Computed values

Formula	Symmetry	Case	Method	Remark	Result
pristine (111) facet of Ag	-	ordered monolayer of the phosphonic acid C12H24F3O3P (R-PO(OH)2 → RPO3H* + ½ H2, R = 12,12,12-trifluorododecyl), packing density 3.97 molecules/nm², 2 per supercell	optB88-vdW on rev-vdW-DF2 geometries	not checked against measurements	energy change per molecule on reaction of the gas with the uncoated surface (negative if energy is released) -2.68 eV
reaction Zr(CH3O)(MeCp)2* → Zr(CH3O)(MeCp)* + (MeCp)* on Si-terminated ZrSi2(021) (axes c < a < b)	-	-	RPBE//rev-vdW-DF2	a much lower path may exist	activation energy (E<sub>a</sub>) relative to the adsorbed reactant state 1.30 eV
polar Pca2₁ ZrO<sub>2</sub> with cation-site fractions of 6.25% Sc and 3.12% W	-	unstressed, disorder represented by a single Zr<sub>29</sub>Sc<sub>2</sub>WO<sub>64</sub> quasirandom cell	HSE06	not checked against measurements	Hill average of the bulk modulus, K<sub>H</sub> 189 GPa; polycrystalline shear modulus in the Hill approximation 104 GPa
HfSiO<sub>4</sub>	I4<sub>1</sub>/amd	Ni-on-Hf substitution, charge 0, spin 1, about C1 symmetry, nucleus: Ni with 6 O at 2.02 to 2.21 Å, part of the defect and with the most spin	DD-PBE0 on HSE06 geometries	not checked against measurements	⁶¹Ni quadrupole coupling constant 8.69 MHz
monoclinic ZrO<sub>2</sub>	-	complex formed by a Ca-on-Zr substitution and a Cl-on-O substitution, charge -2, spin 1/2, on the O site with 3 Zr at a mean 2.09 Å, about C1 symmetry, nucleus: Ca with 6 O at 2.21 to 2.45 Å and 1 Cl at 2.66 Å, part of the defect, 3.63 Å from the atom with the most spin	r2SCAN on HSE06 geometries	the isotropic part lacks core polarization	isotropic ⁴³Ca hyperfine coupling a 0.14 MHz; anisotropic ⁴³Ca hyperfine constant b (A∥ = a + 2b) 0.05 MHz
AlN(10-10), with one NH2 on each top Al and one H on each top N	-	W atom (bonded to 6 F, and to N of the surface) of intact adsorbed WF6, coverage 1.08 per nm²	PBEsol ΔSCF on r2SCAN+rVV10 geometries	its lab check passed, but had no case like this; its calibration, in a metal, may not carry over; at best metastable, as a reacted form is lower; a bond of the surface opens; less sure, as electrons probably drifted into a level that the hole pulls down; less sure for a transition metal in a compound	W 4f7/2 BE (vs. E<sub>vac</sub> of the adsorbate-free surface, one-point calibration to experiment) 39.95 eV
HCN* → CH* + N* step on the (101) face of Al/Cu-terminated θ-CuAl<sub>2</sub>	-	-	RPBE//rev-vdW-DF2	not checked against measurements; the surface itself rearranges	Δ<sub>r</sub>E for separately adsorbed species -0.38 eV
substitutionally Sb-doped MgZnO<sub>2</sub> (Pmc21), Sb_Zn on 3.12% of the Zn sites, 6.6×10²⁰ cm⁻³	-	ordered alloy, periodic neutral dopants, undoped r2SCAN lattice parameters, site sym. m, w/o SOC	TASK on r2SCAN geometries	not checked against measurements; another form is close in energy, and other methods may prefer it	Fermi energy referenced to the CBM (RBA, dopant-free host, same electron density) 0.687 eV; DOS at the Fermi level in the rigid-band approximation (undoped host, same electron density) 1.6e+21 per eV per cm³
the reaction Co(tmeda)Cl2(g) + 3 SiH3N(CH3)2(g) → CoSi2(s) + tmeda(g) + 3 HN(CH3)2(g) + SiCl2(g) + 3 H2(g)	-	tmeda: tetramethylethylenediamine	ωB97M(2) with measured sublimation enthalpies and rev-vdW-DF2's formation energy of the solid	the same calculation in ωB97M-V missed its lab check	Δ<sub>r</sub>H(298 K) 0.76 eV
bare GaN(10-10) surface	-	band of the Hf-Cl stretch of Cl bonded to Hf (one mode per cell) at the reacting site after the step HfCl4 → HfCl3* + Cl*, 1.0 nm² per periodic cell	rev-vdW-DF2	the product may have lower forms	average length of the stretching bonds 2.315 angstrom
amorphous InGaZnO<sub>4</sub> surface model (OH coverage = 6.9 nm⁻²)	-	loss peak (mostly the O-H stretch of OH bonded to Al and In) in the infrared difference spectrum (after less before, reacting groups only, field normal to the surface, 20 cm-1 line width) of the step O-H* + O-AlMe2* → (O)2AlMe* + CH4 (earlier: AlMe3 monomer binds at O-H and loses Me as CH4), 1.2 nm² per periodic cell	r2SCAN+rVV10	not checked against measurements; one small patch, and a learned potential made the glass; noisy force constants; the product may have lower forms	integrated IR intensity of a single line as high as the loss peak, per cell 19 km/mol
monoclinic HfO2	P21/c	Lu on Hf's site next to Ti on Hf's site, charge +2, spin 3/2, about C1 symmetry, nucleus: O with 2 Hf at 2.17 to 2.19 Å, 1 Ti at 2.21 Å and 2 O at 2.47 to 2.48 Å, 2.47 Å from the atom with the most spin	HSE06	-	¹⁷O A-tensor eigenvalue of smallest magnitude 24.0 MHz; ¹⁷O principal hyperfine coupling constant (middle by magnitude) 25.0 MHz; ¹⁷O HFC principal value A<sub>ii</sub> (greatest in magnitude) -95.0 MHz; core contribution to the ¹⁷O Fermi contact term 34.2 MHz